DFT results

We ran r²SCAN ΔSCF on Ga on Al's site next to a vacancy of O in alpha-Al2O3 (R-3c) (charge 0, atom: Al with 5 O at 1.85 to 1.96 Å, 1.9 Å from the defect) (remark: such values missed their lab check, which had only other elements) and found that its core-level Al 2p binding-energy shift (relative to the perfect crystal) is -0.14 eV, its initial-state part of the Al 2p shift (relative to the perfect crystal) is 0.27 eV and its final-state (screening) part of the Al 2p shift (relative to the perfect crystal) is -0.41 eV.
We ran r²SCAN+rVV10 on rescaled rev-vdW-DF2 geometries on substitutional B at the Ti site 1.1 Å below the Si/Ti-terminated Ti5Si3(0001) surface (B relaxes off the site) (remark: the same calculation in rev-vdW-DF2 missed its lab check on pure metals; the slab may have a lower magnetic state) and found that its substitution energy (B taken from gaseous BH3 minus 3/2 H2, Ti returned to solid Ti) is 2.19 eV and its segregation energy (from the like site 3.8 Å deep, negative if this site is favored) is 0.00 eV.
When the etch step I2(g) → I (on its neighbour I) + I (on the site's own Ge), with the surface's Ge-I parted, which frees I2 (the first reaction of I2 near the Ge-Si back bond of (*Si)GeI3) on Si(111) whose top-layer Si atoms each carry one H (1.15 nm² cell) is calculated with transition-state theory on RPBE//r²SCAN+rVV10 (remark: r2SCAN+rVV10 missed its lab check on barriers; another bond may react more easily), the log10 of the rate of crossing the barrier in s⁻¹ (from the gas at 1 Torr, per free site, 25 °C) is -15.8, the log10 of the rate of crossing the barrier in s⁻¹ (from the gas at 1 Torr, per free site, 250 °C) is -8.1 and the log10 of the rate of crossing the barrier in s⁻¹ (from the gas at 1 Torr, per free site, 600 °C) is -3.9.
When the aqueous conversion of [SiO(C6H4O2)(OH)2]²⁻ (tetrahedral, singlet, ligand bound by 1 phenolic O) to [Si(C6H4O2)(OH)4]²⁻ (trigonal bipyramidal, singlet, ligand bound by 1 phenolic O) (balanced by liquid water; ligand, in any protonation state: catecholate) is calculated with ωB97M-V/SMD//B3LYP-D4 with no outer waters (remark: not checked against measurements), the standard Gibbs energy change at 25 °C is 10.4 kJ/mol.
We ran rev-vdW-DF2 on Mo(110) with adsorbed MoOCl4 and no other surface species or termination layer (coverage 0.89 per nm², reacted: split into MoOCl (on Mo) and 3 × Cl (on Mo), 3 Mo-Cl bonds opened) (remark: the same calculation in r2SCAN+rVV10 missed its lab check) and found that its reactive adsorption energy from the gas (negative if exothermic) is -8.03 eV.
When a nitrogen antisite on the gallium site (NGa) in hexagonal GaN (net spin 0 μB at charge +2 and 1 μB at charge +1, in a metastable form at charge +1) is calculated with DD-r²SCAN (remark: a lower electronic state was found; such values missed their lab check), the relaxation energy (charge +2, from the geometry of charge +1) is 0.84 eV, the Huang Rhys factor (charge +2, from the geometry of charge +1) is 27, the effective phonon energy (charge +2, along the +2/+1 configuration coordinate) is 27 meV, the relaxation energy (charge +1, from the geometry of charge +2) is 0.94 eV, the Huang Rhys factor (charge +1, from the geometry of charge +2) is 34 and the effective phonon energy (charge +1, along the +2/+1 configuration coordinate) is 24 meV.
When the gas-phase oxidative addition Mo(CH2CHCH2)Cp(CO) + CH3OH → MoH(CH2CHCH2)(CH3O)Cp(CO) is calculated with ωB97X-D3(BJ), the activation entropy at 298 K and 1 bar (from separated reactants, singlet path) is -184.6 J/(mol K) and the zero-point contribution to the activation enthalpy (from separated reactants, singlet path) is -3.6 kJ/mol.
We ran PBEsol ΔSCF on r²SCAN+rVV10 geometries on an O atom (in C2H3O; bonded to C, and to Si of the surface) of reacted acetic acid (split into C2H3O (on Co and Si) and OH (on Si)) on pristine CoSi2(111) terminated by a complete Si–Co–Si triple layer (coverage 0.91 per nm²) (remark: its lab check passed, but had no case like this; other products may be lower) and found that its core-level O 1s binding energy (from the Fermi level, calibrated to one measured line) is 531.84 eV.